Simulation summary

Task: estimate the DFT (r2SCAN) result for MgCuSTe (P4/mmm) (at 3 GPa).
Answer: change in volume -3.915 %

Task: estimate the vdW-DF-cx result for PtF2 (Pa-3) (remark: doubtful: it includes the strain energy of another functional's geometry).
Answer: formation energy -0.57 eV/atom

Task: estimate the revPBE0 result for LuSb2O4Cl (P4/mmm, No. 123).
Answer: theoretical smallest direct gap 3.057 eV

Task: estimate the WC result for In2Al2NP3 (Pmm2, No. 25).
Answer: theoretical smallest direct gap 0.301 eV